{"formula": "AlN", "case": "iridium-for-aluminum substitution, charge +1, spin 1/2, about C1 symmetry, nucleus: Al with 4 N at 1.87 to 1.88 Å, 3.25 Å from the atom with the most spin", "xc": "DD-PBE0 on HSE06 geometries", "remark": "the sign means little, as η is near 1", "aluminum-27 nuclear quadrupole coupling eQV_zz/h [MHz]": 2.29}
{"formula": "alpha-Al2O3", "case": "rhodium-for-aluminum substitution, charge -2, spin 1, about C3 symmetry, nucleus: Al with 6 O at 1.91 to 1.93 Å, 2.66 Å from the atom with the most spin", "xc": "PBEsol on HSE06 geometries", "aluminum-27 nuclear quadrupole coupling eQV_zz/h [MHz]": 1.41, "integrated spin magnetization in the atom's Voronoi volume [electrons]": -0.003}